First-principles data

## MgZnO2 (I41/amd), -2.4% uniaxial strain along [001]
DFT-LDA results
calculated band gap: 2.16 eV
measured: Mg0.5Zn0.5O (alloy): band gap = 4.5 eV (film, metastable solid solution)

## B2Ga3P5 (Imm2), using the Ga3B2As5 cell parameters
DFT (PBEsol) results
calculated band gap: 0.82 eV

## NiPdIn4 intermetallic (P4/mmm)
rMS-RPBEl results
calculated band gap: 0.00 eV

## magnesium cadmium zinc sulfide (MgCd2ZnS4) (P-42m), using the MgCd2ZnSe4 cell parameters
TASK results
calculated band gap: 3.01 eV

## InSbSe3 (Cmc21), -3% uniaxial strain along [100]
evGW@r2SCAN results
calculated band gap: 0.96 eV
measured: unstrained InSbSe3 (α, orthorhombic): band gap = 1.1 eV

## AgCuGa2S2Se2 (P1)
PBEsol0 results
calculated band gap: 2.24 eV

## beryllium hydride (BeH2) (I-42d), uniaxial strain ∥ [100]: -2.4%
QSGW results
calculated band gap: 8.18 eV

## In3Ga (I4/mmm)
BEEF-vdW results
calculated band gap: 0.00 eV

## V4MoW3 intermetallic (Fmmm)
HSEsol results
calculated band gap: 0.00 eV

## scandium indium aluminum nitride (ScIn2AlN4) (Cmmm)
B1WC results
calculated band gap: 2.08 eV

## Ge2O7Y2 (C2/m)
DD-r2SCANH results
calculated band gap: 7.51 eV

## francium lanthanum oxide (FrLaO2) (P63/mmc)
hybrid DFT (HSE06) results
calculated band gap: 4.13 eV

## TiMo5 intermetallic (Cmmm), using the VMo5 cell parameters
HSE03 results
calculated band gap: 0.00 eV

## cubic perovskite BaNbO3 (Pm-3m)
WC results
calculated band gap: 0.00 eV

## cesium lanthanum lead fluoride (CsLaPbF6) (P3)
TASK results
calculated band gap: 6.98 eV

## BiInTe3 (P21/m)
PBE0-1/3 results
remark: doubtful: the k-mesh, or the interpolation on it, may be too coarse
calculated band gap: 1.59 eV

## Sn2PtS4Se2 (C2/m)
HSE06+D3(BJ) results
calculated band gap: 0.82 eV

## iron cobalt nickel silicide (Fe6Co2NiSi3) (Imm2)
PBEsol+DMFT results
calculated band gap: 0.00 eV

## scandium oxide (Sc2O3) (R-3c)
PBEsol+U results
calculated band gap: 4.15 eV
measured: Sc2O3 (Ia-3): band gap = 6.0 eV (approximate)

## AlSbTeZn (R3m), uniaxial strain ∥ [1-100]: -2%
DFT (PBEsol) results
calculated band gap: 1.02 eV

## Al4AsPSb2 (P-4m2)
HISS+SOC results
calculated band gap: 1.38 eV

## Hf2TiPt9 intermetallic (P-3m1)
hybrid DFT (HSE06) results
calculated band gap: 0.00 eV

## PtAl5 intermetallic (C2/m)
DFT (r2SCAN) results
calculated band gap: 0.00 eV

## lanthanum oxide (LaO) (Fm-3m)
hybrid DFT (HSE06) results
calculated band gap: 0.00 eV
measured: band gap = 0 eV (NaCl type, metallic, no gap)